First-principles data

Y6TeO12 in R-3; DFT-r2SCAN; depth of the hole polaron level 1.99 eV; energy gain upon hole self-trapping 0.74 eV; STH level depth on oxygen 1.99 eV
triclinic Ca11 F12 O12 Pb1 in No. 1; DFT-HSE06; computed bandgap 5.28 eV
tetragonal Ag1 Ta8 in No. 139; DFT-r2SCAN; crystallographic density D_x 16.00 g cm⁻³; E_coh 7.31 eV per atom; density of states at the Fermi energy 0.777 per eV per atom
Rh3Se8 in R-3; DFT-r2SCAN; crystallographic density D_x 7.16 g cm⁻³; energy above the convex hull of competing phases -34 meV per atom; E_coh 3.78 eV per atom; density of states at the Fermi energy 0.27 per eV per atom
hexagonal Ni1 Pd1 Si1 in No. 189, (11-21) slab; DFT-r2SCAN (remark: on the NiSi side of (11−21), C nearest to Ni, O to Si, at a higher saddle than the lowest, with the bond at 1.22 Å); DFT-r2SCAN transition-state energy for bond cleavage in CO2 0.35 eV
tetragonal Ca8 Cr1 O32 Sr23 in No. 123; r2SCAN0 (remark: the magnetic order is undecided); magnetic moment 0.06 μB/atom
hexagonal Cu2 Hf1 in No. 191; RPA on RPBE's orbitals, for r2SCAN's lowest face; surface formation energy calculated within the random-phase approximation (RPA) 1.93 J/m2
monoclinic Ba1 Cu3 Si2 in No. 12; DFT-r2SCAN; crystallographic density D_x 5.97 g cm⁻³; energy above the convex hull of competing phases 66 meV per atom; E_coh 4.08 eV per atom; density of states at the Fermi energy 0.41 per eV per atom
tetragonal Bi1 Ca1 Sc1 in No. 129; r2SCAN+rVV10; weighted surface energy of the Wulff shape 0.71 J/m2; flatness of the minimum-surface-energy crystal shape 1.442; Wulff shape elongation 1; equilibrium morphology sphericity 0.88; energy of formation of a 5 nm nanocrystal -0.625 eV per atom
tetragonal In3 Ir1 Sc4 in No. 123; DFT-PBEsol; rigidity modulus 41 GPa; modulus of elasticity in tension 107 GPa
trigonal Rh2 Ti3 W1 in No. 164; DFT-r2SCAN; V/N 14.9 A^3/atom
cubic Cu3 Se4 V1 in No. 215; DFT-HSE06; computed min. direct gap 2.01 eV
Ba2NbO4 in I4/mmm; DFT-PBEsol; V/N 15.7 A^3/atom
orthorhombic SrBi2Ta2O9 in No. 36, substitutional zirconium on the tantalum site; derived from HSE06, and from the study of a defect (r2SCAN, against HSE06's band edges); depth of the dopant acceptor level from the nearest band edge 0.80 eV
TmNiSn in Pnma; r2SCAN+rVV10; K_0 107 GPa
orthorhombic Ge1 Ni1 Sc1 in No. 62, neutral scandium vacancy, Sc-rich regime; DFT-r2SCAN; formation energy 3.73 eV